monoclinic ScCsH2P2O8 in P21/c (+4.5% strain applied along the [100] axis) was studied in PBEsol, where its E(ε) − E(0) equals 6.782 meV/atom and its axial stress under uniaxial loading (tensile positive) equals 3.876 GPa. cubic Rh3Cr in Pm-3m (+2% isotropic strain within the (001) plane) was studied in mBEEF (remark: doubtful), where its E(ε) − E(0) equals 10.57 meV/atom and its mean biaxial stress (tension positive) equals 6.654 GPa. trigonal HfMgN2 in P3m1 (-0.5% isotropic strain within the (11-20) plane) was studied in HSE06, where its lattice parameter along the a axis equals 3.240 Å, its c-axis lattice parameter equals 5.402 Å, its theoretical density equals 7.776 g/cm3, its mean NN distance equals 2.065 Å, its smallest first-neighbour distance of magnesium equals 2.006 Å and its longest Mg–neighbour distance in the first coordination sphere equals 2.150 Å. D019 Co3W in P63/mmc (ferromagnetic) was studied in PBEsol, where its ΔE_f equals -0.14 eV per atom. trigonal HgSiSe in P3m1 (at a pressure of 3 GPa) was studied in r2SCAN, where its computed band gap equals 0.00 eV. HfZr2VTe8 in P2/m was studied in r²SCAN+rVV10, where its magnetic moment per atom equals 0.12 μB/atom. trigonal Co4SrBaO8 in P-31m was studied in PET-OMat-S (machine-learned potential) (remark: not the ground state), where its cell volume per atom equals 15.0 Å³/atom. cubic IrMoTaSc in F-43m was studied in r2SCAN, where its ΔE_f equals -0.49 eV per atom.